First-principles data

Hfᵢ in baddeleyite-type HfO₂ (net spin moment: 0 μB for charge 0, 1 μB for charge -1) was studied in r²SCAN (remark: one vibration describes it poorly; from an extrapolated curve; such barriers missed their lab check, and real ones can be far lower), where its classical barrier for electron capture at charge state 0 (configuration-coordinate diagram) equals 0.17 eV and its Marcus barrier for electron capture in charge state 0 equals 0.13 eV.
Interstitial Fe in β-Si3N4 in P63/m (net spin 4 μB at charge +2 and 3 μB at charge +1) was studied in DD-r2SCAN (remark: such barriers missed their lab check, and real ones can be far lower), where its classical barrier to hole trapping by the defect in charge state +1, from configuration-coordinate curves equals 0.86 eV and its hole capture barrier from Marcus theory (initial charge state +1) equals 0.87 eV.
Within HISS, Hᵢ-Hᵢ in 4H-CSi (net spin moment: 1 μB for charge -1, 0 μB for charge -2) (remark: one charge is never the lowest (negative U); the pair isn't bound at some charges; such barriers missed their lab check, and real ones can be far lower) is found to have a classical barrier for electron capture at charge state -1 (configuration-coordinate diagram) of 0.27 eV, a Marcus barrier for electron capture in charge state -1 of 0.31 eV and a hole capture barrier from Marcus theory (initial charge state -2) of 0.31 eV.
Siᵢ in quartz (O₂Si) in P3₂21 (spin magnetic moments of 0 and 1 μB in charge states +2 and +1, respectively, metastable in charge state +1) was studied in DD-r2SCAN (remark: one vibration describes it poorly; such barriers missed their lab check, and real ones can be far lower), where its classical barrier for electron capture at charge state +2 (configuration-coordinate diagram) equals 1.57 eV and its Marcus barrier for electron capture in charge state +2 equals 0.78 eV.
V_Ga-As_N in GaN (net spin moment: 1 μB for charge -2, 0 μB for charge -3) was studied in HSE (remark: such barriers missed their lab check, and real ones can be far lower), where its classical barrier for electron capture at charge state -2 (configuration-coordinate diagram) equals 0.04 eV and its Marcus barrier for electron capture in charge state -2 equals 0.04 eV.
Within HSE, Au on Si's site next to Sb on Si's site in diamond cubic Si in Fd-3m (net spin 2 μB at charge 0 and 1 μB at charge -1) (remark: the spin is unsure; from an extrapolated curve; such barriers missed their lab check, and real ones can be far lower) is found to have a classical barrier for electron capture at charge state 0 (configuration-coordinate diagram) of 0.09 eV and a classical barrier to hole trapping by the defect in charge state -1, from configuration-coordinate curves of 0.54 eV.
V_O in GaInO₄Zn in P2/m (with an ordered cation distribution, O site with local environment 3 In + 1 Zn, mean neighbour distance 2.12 Å, net spin moment 1 μB when the charge is +1 and 0 μB when it is 0, in a metastable geometry when it is 0) was studied in r²SCAN (remark: one charge is never the lowest (negative U); one vibration describes it poorly; from an extrapolated curve; such barriers missed their lab check, and real ones can be far lower), where its classical barrier to hole trapping by the defect in charge state 0, from configuration-coordinate curves equals 0.05 eV.